{"compound": "C2H7N3O2", "space_group": "P-1", "system": "+1.2% biaxial strain in the (010) plane", "method": "r2SCAN+D3(BJ)", "conduction-band effective mass [m_0]": 3.24}
{"compound": "CTe14", "space_group": "R-3m", "method": "rVV10", "conduction-band effective mass [m_0]": 0.17}
{"compound": "C26H17I2NO4", "space_group": "P-1", "method": "DFT-LDA", "conduction-band effective mass [m_0]": 3.24}
{"compound": "NaBa4Ta3O12 (sodium barium tantalum oxide)", "space_group": "Im-3m", "system": "+4.5% [110]/[001] shear strain", "method": "HSE06 hybrid DFT", "remark": "doubtful: the result may have an error that comes from the set-up or the analysis", "conduction-band effective mass [m_0]": 0.76}
{"compound": "C2H4N2Se2", "space_group": "P21/c", "system": "in the unit cell of C2H4N2S2", "method": "DFT-LDA", "conduction-band effective mass [m_0]": 1.04}
{"compound": "calcium astatide", "space_group": "P-3m1", "system": "+2% isotropic strain within the (0001) plane", "method": "r2SCAN+D3(BJ)", "conduction-band effective mass [m_0]": 0.22}
{"compound": "β-acetonitrile (C2H3N)", "space_group": "Cmc21", "system": "at 1 gigapascals", "method": "r2SCAN+D3(BJ)", "conduction-band effective mass [m_0]": 1.09}
{"compound": "C14H14Cl2ZnN2O", "space_group": "P-1", "method": "r2SCAN+D3(BJ)", "remark": "doubtful", "conduction-band effective mass [m_0]": 5.87}
{"compound": "C16F8I2", "space_group": "P21/c", "system": "at 2 GPa", "method": "r2SCAN+D3(BJ)", "remark": "doubtful", "conduction-band effective mass [m_0]": 2.36}
{"compound": "actinium oxide", "space_group": "P-3m1", "system": "-3% isotropic strain within the (0001) plane", "method": "DFT (PBEsol)", "conduction-band effective mass [m_0]": 0.31}
{"compound": "BaLa2Nb2O9 (barium lanthanum niobium oxide)", "space_group": "I4/mmm", "system": "uniaxially strained by +0.5% along [100]", "method": "r2SCAN meta-GGA", "conduction-band effective mass [m_0]": 0.46}
{"compound": "Ba2Zn2Se3S", "space_group": "P1", "method": "DFT (PBEsol)", "conduction-band effective mass [m_0]": 0.31}
{"compound": "C4Br4S3", "space_group": "P-1", "system": "+0.75% biaxial strain in the (010) plane", "method": "DFT-LDA", "conduction-band effective mass [m_0]": 1.73}
{"compound": "YHCl2", "space_group": "P63/mmc", "system": "+1% uniaxial strain along [1-100]", "method": "rMGGAC", "conduction-band effective mass [m_0]": 1.31}
{"compound": "SnO", "space_group": "Cmce", "system": "at 6 GPa", "method": "GLLB-SC", "conduction-band effective mass [m_0]": 0.26}
{"compound": "indium disilicate", "space_group": "Fd-3m", "system": "at 5 gigapascals", "method": "r2SCAN meta-GGA", "conduction-band effective mass [m_0]": 0.31}
{"compound": "Mg3Zn3S2Se4", "space_group": "P3m1", "system": "at 1 gigapascals", "method": "HSE06 hybrid DFT", "conduction-band effective mass [m_0]": 0.18}
{"compound": "In2GaPAs2", "space_group": "I-4m2", "method": "r2SCAN meta-GGA", "conduction-band effective mass [m_0]": 0.04}
{"compound": "corundum-type Mg4Ta2O9", "space_group": "P-3c1", "method": "r2SCAN meta-GGA", "conduction-band effective mass [m_0]": 1.25}
{"compound": "ZnHfN2 (zinc hafnium nitride)", "space_group": "I41/amd", "method": "GLLB-SC", "conduction-band effective mass [m_0]": 0.24}
{"compound": "Si2HCl5", "space_group": "P21/c", "method": "rVV10", "remark": "doubtful", "conduction-band effective mass [m_0]": 1.99}
{"compound": "SrSnZr2O6 (strontium tin zirconium oxide)", "space_group": "R3", "system": "at 16 gigapascals", "method": "LAK", "conduction-band effective mass [m_0]": 0.77}
{"compound": "perfluoropentacene", "space_group": "P21/c", "system": "-1% isotropic strain within the (010) plane", "method": "r2SCAN+D3(BJ)", "conduction-band effective mass [m_0]": 2.27}
{"compound": "K2AgAuSe2 (potassium silver gold selenide)", "space_group": "C2/m", "system": "in the unit cell of K2AgAuS2", "method": "DFT (PBEsol)", "conduction-band effective mass [m_0]": 0.34}